Computed values

According to rev-vdW-DF2, B₂NP (space group No. 156) has a formation energy per atom of 0.0 eV atom⁻¹.